Q: What does transition-state theory on rev-vdW-DF2//r²SCAN+rVV10 give for the etch step (*Si)SiBr3 + H2O(g) → *SiH + SiBr3(OH)(g) (H2O breaking the last Si-Si back bond) on H-covered Si(111) with one adatom bound to each topmost Si (1.15 nm² surface cell) (remark: r2SCAN+rVV10 missed its lab check on barriers)?
A: The log10 of the rate of crossing the barrier in s⁻¹ (from the gas at 1 Torr, per free site, 25 °C) is -24.2, the log10 of the rate of crossing the barrier in s⁻¹ (from the gas at 1 Torr, per free site, 250 °C) is -12.8, the log10 of the rate of crossing the barrier in s⁻¹ (from the gas at 1 Torr, per free site, 600 °C) is -6.7, the log10 of the rate constant of crossing the barrier in s⁻¹ (from the adsorbed state, 25 °C) is -18.4 and the log10 of the rate constant of crossing the barrier in s⁻¹ (from the adsorbed state, 250 °C) is -6.1.

Q: What does transition-state theory on HSE06-D3(BJ)//r²SCAN+rVV10 with a ωB97M-V cluster correction give for the etch step (*O)SiF3 + PF3(g) → *OPF2 + SiF4(g) (PF3 breaking the last Si-O back bond; once the site has reacted with 2 HF) on a-SiO2 surface with OH coverage of 4.1 nm⁻² (initial coordination shell of the reacting Si: 3 F at 1.56, 1.57 and 1.57 Å plus 1 O at 1.60 Å, scissile bond 1.60 Å, supercell area 1.45 nm²) (remark: r2SCAN+rVV10 missed its lab check on barriers; a higher saddle may lie on the way; one patch of a glass that a learned potential made; one site of one small amorphous model; the surface is metastable, as it has a lower form)?
A: The log10 of the rate of crossing the barrier in s⁻¹ (from the gas at 1 Torr, per free site, 25 °C) is -24.9, the log10 of the rate of crossing the barrier in s⁻¹ (from the gas at 1 Torr, per free site, 250 °C) is -13.9, the log10 of the rate of crossing the barrier in s⁻¹ (from the gas at 1 Torr, per free site, 600 °C) is -7.9, the log10 of the rate constant of crossing the barrier in s⁻¹ (from the adsorbed state, 25 °C) is -18.7, the log10 of the rate constant of crossing the barrier in s⁻¹ (from the adsorbed state, 250 °C) is -5.7 and the log10 of the rate constant of crossing the barrier in s⁻¹ (from the adsorbed state, 600 °C) is 1.1.